Calculated properties

BaPuBr6 (R-3)
functional: r²SCAN+U
plutonium site moment: 4.04 μ_B
bromine site moment: -0.04 μ_B

ZrTaO4 (P21/c)
functional: r2SCAN meta-GGA
Zr 4d PDOS at E_F (states/eV/Zr atom): 0.92
Ta 5d PDOS at E_F (states/eV/Ta atom): 1.57
O 2p PDOS at E_F (states/eV/O atom): 0.084

V4Si2C (Pbam)
functional: r2SCAN meta-GGA
elastic stiffness constant C11: 410 GPa
elastic stiffness constant C12: 134 GPa
elastic stiffness constant C13: 151 GPa
elastic stiffness constant C22: 376 GPa
elastic stiffness constant C23: 121 GPa
elastic stiffness constant C33: 290 GPa

Cs2TcOBr5 (I4mm)
functional: r²SCAN+rVV10
average QTAIM atomic volume of Cs: 37.1 Å³
average QTAIM atomic volume of Tc: 12.9 Å³
average QTAIM atomic volume of O: 19.6 Å³
average QTAIM atomic volume of Br: 36.1 Å³

SrCrC (P4/nmm)
functional: r²SCAN+rVV10
average QTAIM atomic volume of Sr: 30.1 Å³
average QTAIM atomic volume of Cr: 10.2 Å³
average QTAIM atomic volume of C: 17.2 Å³

La6ON5 (C2/m)
functional: r2SCAN meta-GGA
electric field gradient V_zz at O: 0.13 ×10²¹ V/m²
asymmetry parameter η of the O EFG tensor: 0.40
absolute value of eQV_zz/h at the oxygen nucleus: 0.082 MHz
highest-frequency O NQR line: 0.024 MHz

UPTe (I4/mmm)
functional: r2SCAN meta-GGA
interband ε_2 at 3 eV: 13
interband ε_2 at 5 eV: 9.6

KAuPaTe4 (P21/m)
functional: r²SCAN+rVV10
Drude plasma energy ħΩ_p: 1.89 eV
RMS Fermi velocity: 4.53 ×10⁵ m/s
ρλ: 66.9 ×10⁻¹⁶ Ω m²
min. plasma freq.: 0.07 eV
highest plasma frequency ω_p in any direction: 3.26 eV
resistivity–mean free path product along the best axis: 22.6 ×10⁻¹⁶ Ω m²